First-principles data

## Mg2Zn2S3Se (P3m1), (11-20) surface, 9.8 Å film
revPBE results
remark: doubtful: it includes the strain energy of another functional's geometry
surface formation energy: 0.35 J m⁻²

## Cs2PbSnCl6 (P4/mmm)
PBEsol results
remark: doubtful: it includes the strain energy of another functional's geometry
E_f: -1.50 eV/atom

## Ga2NP (P3m1), Si on the Ga site (next to 1 N), 25% Si substitution
PBE results
a-axis lattice constant: 3.575 angstrom
length of lattice vector c: 5.747 angstrom
mean dopant–nearest-neighbour distance: 1.749 angstrom
relative change in volume per atom: -1.454 %

## MnYSi (P4/nmm), (1 0 0) facet, 9.7 Å slab
PBEsol results
density of electronic states g(E) within roughly 0.2 eV on either side of the Fermi level: 0.840 states/eV per atom
spin polarization P close to the Fermi level: -7.98 %
maximum spin magnetic moment on a single atom: 2.135 μB

## PbSnMg4O8 (F-43m)
PBE results
remark: doubtful
hole effective mass (harmonic mean over directions): 0.540 m_e

## SnMg2SiN4 (Pc)
PBEsol results
modulus of rigidity (Hill average): 76.56 GPa
Hill Young's modulus EH: 195.9 GPa
highest phonon frequency at q = 0 for the cell used in the calculation: 827.1 cm-1
ν (Hill average): 0.280
polycrystalline longitudinal sound velocity: 7.661 km s⁻¹
polycrystalline shear wave velocity: 4.236 km s⁻¹

## Al2CS (R-3m), (11-20) facet, 6.4 Å slab
PBEsol results
conduction band minimum below the vacuum level: 4.30 eV

## In3Ga3Se2Te4 (Cm), sheet, 1 layer
HSE06@PBE results
calculated energy gap: 1.91 eV

## ilmenite-type NbNaO3, (10-11) facet, 13.4 Å slab
r2SCAN results
valence band maximum below the vacuum level: 6.84 eV

## SnHfO4 (Cmmm)
SevenNet-0+D3(BJ) (machine-learned potential) results
volume: 12.5 Å³/atom

## C15 YIr2 (Fd-3m), neutral Ir vacancy, 24-atom cell, Ir-rich
r2SCAN results
formation enthalpy: 2.42 eV

## In4Te3 (R-3m), neutral vacancy on the In sublattice (next to 3 In and 3 Te), calculated in a cell of 28 atoms
PBEsol results
density of electronic states g(E) within roughly 0.4 eV on either side of the Fermi level: 0.421 states/eV per atom